First-principles data

GeSb2SeTe3 (Cm), sheet, 2 layers by rev-vdW-DF2 (remark: doubtful) → work function 4.7 eV
cubic AlHfPd (F4̄3m), (110)-oriented surface, 8.7 Å thick layer by AM05 → work function 3.5 eV
trigonal Cu₂Sb₂Se₅ (P3̄m1), atomically thin sheet, 2 layers thick by PBE+D3(BJ) → work function 4.9 eV
tetragonal AgCsF₃ (I4/mcm), (100)-oriented surface, 12.6 Å thick layer by PBEsol → work function 6.2 eV